Formula, Symmetry, Case, Functional, Remark, Result
TiRhCu, C2/c, +4.5% biaxial strain in the (010) plane, HSE06, -, "near-Fermi-level density of states (DOS, window half-width ≈ 0.2 eV) 0.362 states/eV per atom; E_strain 53.97 meV per atom; mean in-plane stress σ_∥ (positive = tensile) 12.75 GPa"
AlCuNi, No. 63, -, AM05, -, "near-Fermi-level density of states (DOS, window half-width ≈ 0.2 eV) 0.288 states/eV per atom"
Hf2ZrSSe5, No. 156, on the lattice of ZrPt2SSe5, TM, -, "near-Fermi-level density of states (DOS, window half-width ≈ 0.2 eV) 0.106 states/eV per atom"
orthorhombic IrV, -, +2.4% uniaxial strain along [010], WC, -, "near-Fermi-level density of states (DOS, window half-width ≈ 0.2 eV) 0.701 states/eV per atom; mean carrier speed at the Fermi energy 2.596 10⁵ m/s"
In2Ni4Au2BC, No. 139, -, r²SCAN+rVV10, -, "near-Fermi-level density of states (DOS, window half-width ≈ 0.2 eV) 0.381 states/eV per atom"
Mg4NiCu, I422, -, HSE06, doubtful, "near-Fermi-level density of states (DOS, window half-width ≈ 0.2 eV) 0.399 states/eV per atom"
MoGe, No. 63, -, PBEsol, -, "near-Fermi-level density of states (DOS, window half-width ≈ 0.2 eV) 0.579 states/eV per atom; mean carrier speed at the Fermi energy 3.573 10⁵ m/s; unscreened plasma energy averaged over polarisation directions 3.951 eV; direction-averaged resistivity scaling figure of merit (ρ_0λ) 13.77 10⁻¹⁶ Ω m²"
Pt2Cu3Al3, P-62m, on the lattice of Ni2Cu3Al3, LDA, -, "near-Fermi-level density of states (DOS, window half-width ≈ 0.2 eV) 0.247 states/eV per atom"
GaRh2Mn, No. 225, -, optB86b-vdW, -, "near-Fermi-level density of states (DOS, window half-width ≈ 0.2 eV) 0.670 states/eV per atom; mean carrier speed at the Fermi energy 2.164 10⁵ m/s; spin polarisation near the Fermi level 84.96 %; highest spin moment of any atom 3.386 μ_B"
Ga2InB2Sb5, No. 160, -, optB88-vdW, -, "near-Fermi-level density of states (DOS, window half-width ≈ 0.2 eV) 0.101 states/eV per atom"
AgGaGe5, P4/mmm, -, LDA, -, "near-Fermi-level density of states (DOS, window half-width ≈ 0.2 eV) 0.391 states/eV per atom"
Mo3WN4, No. 35, -, HSE12+SOC, -, "near-Fermi-level density of states (DOS, window half-width ≈ 0.2 eV) 0.357 states/eV per atom"